Simulation summary

r2SCAN + one-dimensional multiphonon theory with HSE06 coupling gives P on Si's site in β-Si3N4 (P63/m) (net spin 1 μB at charge 0 and 0 μB at charge -1, in a metastable form at charge 0) (remark: one charge is never the lowest (negative U); it has rearranged away from the named sites; one vibration describes it poorly; near or past the s-wave limit, so it only shows fast capture; such values missed their lab check badly, and real capture can be far faster) an electron capture cross section by direct multiphonon emission at room temperature for the defect in charge state 0 of 1.9e-13 cm². HISS + one-dimensional multiphonon theory with HSE06 coupling predicts that a Ga_N center in wurtzite GaN (total magnetic moment 1 μB for q = +3 and 2 μB for q = +2, metastable configuration at q = +2) (remark: one charge is never the lowest (negative U); one vibration describes it poorly; from an extrapolated curve; other routes probably dominate; depends on where the coupling is taken; such values missed their lab check badly, and real capture can be far faster) has an electron capture cross section by direct multiphonon emission at room temperature for the defect in charge state +3 of 2.4e-22 cm². r2SCAN + one-dimensional multiphonon theory with HSE06 coupling predicts that Sn_Hf-v_O in monoclinic HfO2 (3-coordinate O site, mean O–Hf bond length 2.08 Å, spin-only moments 1 μB (charge +1) and 0 μB (charge 0)) (remark: one charge is never the lowest (negative U); other routes probably dominate; such values missed their lab check badly, and real capture can be far faster) has an electron capture cross section by direct multiphonon emission at room temperature for the defect in charge state +1 of 8.9e-18 cm². r2SCAN + one-dimensional multiphonon theory with HSE06 coupling predicts that Ga_Si-v_C in 4H-SiC (hk pair with h on the Si sublattice and k on the C sublattice, net magnetic moment 0 μB when the charge is +1 and 1 μB when it is 0) (remark: from an extrapolated curve; other routes probably dominate; such values missed their lab check badly, and real capture can be far faster) has an electron capture cross section by direct multiphonon emission at room temperature for the defect in charge state +1 of 5.4e-18 cm². r2SCAN + one-dimensional multiphonon theory with HSE06 coupling predicts that Pt_Si-Sn_Si in diamond cubic Si (M_tot = 0 μ_B at q = 0, M_tot = 1 μ_B at q = -1) (remark: the spin is unsure; such values missed their lab check badly, and real capture can be far faster) has an electron capture cross section by direct multiphonon emission at room temperature for the defect in charge state 0 of 4.7e-16 cm². r2SCAN + one-dimensional multiphonon theory with HSE06 coupling predicts that an Os_Ga center in ZnGaInO4 (P2/m) (ordered cations, spin moment of 2 μB in the +1 charge state and 3 μB in the 0 charge state) (remark: a lower electronic state was found; one charge would lose its carrier to a band; other routes probably dominate; near or past the s-wave limit, so it only shows fast capture; such values missed their lab check badly, and real capture can be far faster) has an electron capture cross section by direct multiphonon emission at room temperature for the defect in charge state +1 of 1.1e-18 cm².